Within anisotropic Eliashberg theory in r2SCAN, Sc4O5 (space group I4/m) (spin-orbit: if heavy) is found to have a superconducting temperature by anisotropic Eliashberg theory in r2SCAN, with any correction for spin-orbit coupling of 2.4 K.